With DFT-PBEsol, we obtain for calcite-type ScBO3 [R-3c] (+1.2% [0001]/[1-100] shear strain) a mean electronic relative permittivity of 3.954 and a long-wavelength refractive index (mean over directions) of 1.988. Measurements on unstrained ScBO3 (calcite type, R-3c) find a refractive index of 1.872 (in the basal plane). Calculations on Lu4P2O3 [P-6m2] with SevenNet-0+D3(BJ) (machine-learned potential) yield a bulk modulus of 108 GPa. Calculations on In2Ga2P3As [Pm] (using the In2Al2P3As cell parameters) with DFT-PBEsol yield a mean distance to the nearest neighbour of 2.430 Å and a mean distance from the Ga site to its 4 nearest neighbours of 2.428 Å. Calculations on Hf2Nb3N5 [I4/mmm] with DFT-PBEsol yield a volume of 10.9 Å³ per atom. Calculations on Sr2ZrSnO6 [Amm2] with rigid-ion Morse (force field) yield a shear modulus (Hill average) of 97.37 GPa, a Young's modulus (Hill average) of 244.9 GPa, a Poisson's ratio (Hill average) of 0.257, a longitudinal speed of sound in a polycrystal of 7.215 km/s, a transverse speed of sound in a polycrystal of 4.124 km/s and an elastic Debye temperature of 566.7 K. Calculations on CaHoPd2 [Fm-3m] (biaxially strained by +1.5% in the (001) plane) with DFT-PBEsol (remark: not the ground state) yield a density of 8.248 g/cm³, a mean distance to the nearest neighbour of 3.012 Å, a shortest distance from Ho to its first shell of neighbours of 3.012 Å, a longest distance from Ho to its first shell of neighbours of 3.012 Å and a strain normal to the (001) plane of -1.497 %. With DFT (r2SCAN), we obtain for InBSb2 [R3m] a lattice constant a of 4.144 Å, a lattice constant c of 21.20 Å, a density of 5.832 g/cm³ and a mean distance to the nearest neighbour of 2.441 Å. Calculations on Tc2Al [I4/mmm] (-2.25% [001] uniaxial strain) with PET-OMAD-S (machine-learned potential) yield a volume of 13.7 Å³ per atom.